Computed values

Compound  Space group  Functional  Remark  Result  measured
IKO<sub>6</sub>Ra<sub>2</sub>  C2/m, #12  DFT (r2SCAN)  -  mean atomic volume 16.7 Å^3/atom  -
BiBrMnO<sub>2</sub>  P4mm, #99  r2SCAN+rVV10  -  density 6.40 g/cm3; E<sub>compound</sub> − E<sub>competing</sub> phases 61 meV atom⁻¹; cohesive energy 4.16 eV atom⁻¹  -
Na<sub>2</sub>NiO<sub>6</sub>Os  P2<sub>1</sub>/c, #14  r2SCAN+rVV10  -  heat of formation -1.41 eV atom⁻¹  -
Fe<sub>4</sub>PrSi<sub>2</sub>  Cmmm, #65  DFT-PBE  4f moments left out  net spin moment 0.00 μB/atom  -
LTON  I2<sub>1</sub>2<sub>1</sub>2<sub>1</sub>, #24  hybrid DFT (HSE06)  -  computed energy gap 2.29 eV  -
Al<sub>2</sub>CdS<sub>3</sub>Se  R-3m, #166  DFT-PBE  -  computed energy gap 1.91 eV  -
pyrochlore aluminum trifluoride  -  DFT-PBE  -  density 2.40 g/cm3; E<sub>compound</sub> − E<sub>competing</sub> phases -3518 meV atom⁻¹; cohesive energy 5.25 eV atom⁻¹  AlF3 (R-3c): density 3.07 g/cm³ (288 to 298 K), cohesive energy 5.35 eV per atom (heats of formation)
B<sub>2</sub>Co<sub>4</sub>Ni<sub>3</sub>Tm<sub>3</sub>  R3m, #160  DFT-PBE  -  incompressibility 153 GPa  -
Mo<sub>3</sub>S<sub>4</sub>Se<sub>2</sub>  Cmcm, #63  DFT (r2SCAN)  -  heat of formation -0.90 eV atom⁻¹  -
ClEuGaO<sub>2</sub>  C2/m, #12  r2SCAN+U, with Eu²⁺ and U = 5 eV  -  position of the lowest unoccupied 4f level (r2SCAN+U) 12.5 eV; uppermost filled 4f level position calculated with r2SCAN + Hubbard U 2.1 eV  -
AgNa<sub>2</sub>S<sub>4</sub>Ta  I-4, #82  r2SCAN+rVV10  -  density 4.09 g/cm3; cohesive energy 4.27 eV atom⁻¹  -
SnTe<sub>3</sub>Tl<sub>4</sub>  R-3m, #166  r2SCAN+rVV10  -  net spin moment 0.00 μB/atom  -
NbPtIn  Pnma  DFT (r2SCAN)  -  net spin moment 0.00 μB/atom  -
BF<sub>5</sub>H<sub>3</sub>P  R3, #146  HSE06+D3  -  net spin moment 0.00 μB/atom  -
YbLu2F8  Cm  DFT (r2SCAN)  -  density 8.20 g/cm3; E<sub>compound</sub> − E<sub>competing</sub> phases 27 meV atom⁻¹; cohesive energy 5.88 eV atom⁻¹  -
Se<sub>5</sub>TlY<sub>3</sub>  P2<sub>1</sub>/m, #11  hybrid DFT (HSE06)  -  computed energy gap 2.11 eV  -